Computed values

InV$_{2}$N (P6$_{3}$/mmc) by DFT-PBEsol -> resistivity at 300 K 33.2 μΩ cm
PtRu (P-3m1), keeping the RuNi lattice by DFT-r2SCAN -> resistivity at 300 K 11.1 μΩ cm
Nb$_{3}$CN$_{2}$ (P-62m) by DFT-PBEsol -> resistivity at 300 K 22.6 μΩ cm
MgCa (Pm-3m) by DFT-r2SCAN -> resistivity at 300 K 8.0 μΩ cm
AlZnMg (Cmcm) by DFT-PBEsol -> resistivity at 300 K 8.5 μΩ cm
HfScN$_{2}$ (P4/mmm) by DFT-PBEsol -> resistivity at 300 K 9.1 μΩ cm
PtY$_{2}$N$_{2}$ (I4/mmm) by DFT-PBEsol (remark: doubtful) -> resistivity at 300 K 34.5 μΩ cm
InZnGaAl2 (I4mm) by DFT-PBEsol -> resistivity at 300 K 13.5 μΩ cm